Formula  Symmetry  Case  Method  Remark  Result
intermetallic HfNiGa  P-62m  under biaxial strain of -1.5% in the (0001) plane  r2SCAN  -  average volume per atom 15.0 Å3/atom
CuAgSbO3  Pc  under an applied pressure of 10 GPa  r2SCAN  doubtful  directionally averaged hole effective mass (harmonic mean) 2.491 mₑ
sodium manganese iodide (Na2MnI6)  Fm-3m  -  MS1  -  magnetization M 0.33 Bohr magnetons per atom
Nb5TiC3N3  P3m1  -  PBEsol  -  formation energy per atom -0.83 eV/atom